model 2 of the GeO2/Ge(001) interface, model's 6 Ge atoms bonded to three Ge and one O in the Ge in a stack by PBEsol on HSE06 geometries (remark: atoms' shifts narrowly missed their lab check; one small model of the interface) -> avg. initial-state Ge 2p CLS vs. mean BE of interior Ge 0.08 eV, minimum Ge 2p binding-energy shift in the initial-state approximation, referenced to the mean line inside the germanium -0.10 eV, max initial-state ΔEB(Ge 2p) relative to the mean EB inside the Ge 0.17 eV